Simulation summary

compound & space group & system & functional & remark & result \\
\hline
Pt2InSb & Pmn21 & on the lattice of Pt2InAs & rev-vdW-DF2 & - & density of states within about 0.2 eV of the Fermi energy 0.326 states/eV per atom \\
PtPdSi2 & Pmn21 & - & PET-MAD-S 1.6 (machine-learned potential) & - & volume per atom 14.9 A^3/atom \\
Co2FeGa & Fm-3m & - & PBEsol & - & density of states within about 0.2 eV of the Fermi energy 0.288 states/eV per atom; mean Fermi speed 5.897 10⁵ m/s; spin polarization around the Fermi energy 51.62 %; Hill-averaged shear modulus GH 98.71 GPa; E_VRH 257.1 GPa; second-order elastic constant C11 286.7 GPa \\
Bi5Ga6Sb & Pmm2, #25 & [100] axis strained uniaxially by +1.6% & r2SCAN & - & volume per atom 31.7 A^3/atom \\
MoNbS6V2 & R3, #146 & +1% (0001) biaxial strain & MACE-MPA-0 (machine-learned potential) & - & E(ε) − E(0) 0.874 meV/atom; average in-plane stress (tensile positive) 0.793 GPa \\
S2W & - & free-standing 2D crystal, -1% in-plane biaxial strain & PBE & - & vacuum work function 5.53 eV \\
SnIn & Imma & - & vdW-DF2 & doubtful: it relaxed to a cell whose proportions differ from the given one's by over 8% & density of states within about 0.4 eV of the Fermi energy 0.592 states/eV per atom; E − E(C2/m ordering) 4.731 meV/atom \\
TiTa2C3 & P-3m1 & - & PBE & - & formation energy per atom -0.77 eV atom⁻¹ \\
Ir8Nb3Ti & P-4m2, #115 & - & MACE-MPA-0 (machine-learned potential) & - & formation energy per atom -0.29 eV atom⁻¹ \\
Cu2GaO4Sc & P-3m1, #164 & +3% (0001) biaxial strain & PBE & - & lowest q = 0 optical phonon frequency ν_opt (minus sign if imaginary) 50.34 cm⁻¹ \\
As4B8NSb3 & P3m1, #156 & - & PET-OMat-S (machine-learned potential) & - & formation energy per atom 0.36 eV atom⁻¹ \\
Ag6CSe & P-6m2 & - & PBE & - & calculated band gap 0.00 eV \\